Calculated properties

Calculations on CoRh$_{3}$ (space group P$\bar{6}$m2) with r2SCAN meta-GGA yield an intensity reflection coefficient at 450 nm of 73 %, an intensity reflection coefficient at 550 nm of 74 %, an intensity reflection coefficient at 633 nm of 76 % and an intensity reflection coefficient at 650 nm of 75 %.

With r2SCAN+rVV10, we obtain for Ca3Mg2Sb4 (space group C2/m) an intensity reflection coefficient at 450 nm of 43 %, an intensity reflection coefficient at 550 nm of 38 %, an intensity reflection coefficient at 633 nm of 35 % and an intensity reflection coefficient at 650 nm of 35 %.

Calculations on Y$_{2}$SeS (space group R$\bar{3}$m) with r2SCAN meta-GGA yield an intensity reflection coefficient at 450 nm of 34 %, an intensity reflection coefficient at 550 nm of 62 %, an intensity reflection coefficient at 633 nm of 71 % and an intensity reflection coefficient at 650 nm of 72 %.

With r2SCAN meta-GGA, we obtain for Ca2Pd2Cd (space group Immm) an intensity reflection coefficient at 450 nm of 44 %, an intensity reflection coefficient at 550 nm of 55 %, an intensity reflection coefficient at 633 nm of 52 % and an intensity reflection coefficient at 650 nm of 55 %.

Calculations on Ti$_{8}$Al$_{4}$CN$_{3}$ (space group P$\bar{3}$m1) with r2SCAN meta-GGA yield an intensity reflection coefficient at 450 nm of 51 %, an intensity reflection coefficient at 550 nm of 48 %, an intensity reflection coefficient at 633 nm of 44 % and an intensity reflection coefficient at 650 nm of 43 %.

Calculations on CaMgGa$_{2}$ (space group Pnma) with r2SCAN meta-GGA yield an intensity reflection coefficient at 450 nm of 54 %, an intensity reflection coefficient at 550 nm of 50 %, an intensity reflection coefficient at 633 nm of 52 % and an intensity reflection coefficient at 650 nm of 52 %.

Calculations on Y6SnBi2Te3 (space group C2/m) with r2SCAN+rVV10 yield an intensity reflection coefficient at 450 nm of 36 %, an intensity reflection coefficient at 550 nm of 36 %, an intensity reflection coefficient at 633 nm of 35 % and an intensity reflection coefficient at 650 nm of 35 %.

With r2SCAN meta-GGA, we obtain for Rh$_{3}$PtZn$_{4}$ (space group R$\bar{3}$m) an intensity reflection coefficient at 450 nm of 50 %, an intensity reflection coefficient at 550 nm of 54 %, an intensity reflection coefficient at 633 nm of 52 % and an intensity reflection coefficient at 650 nm of 52 %.